{"compound": "tetragonal KTcH7", "space_group": "I4/mmm", "method": "r2SCAN meta-GGA", "crystallographic density Dx [g/cc]": 1.80, "E_coh per atom [eV/atom]": 2.72}
{"compound": "cubic OsSi", "space_group": "Pm-3m", "method": "r2SCAN+rVV10", "K0 [GPa]": 325}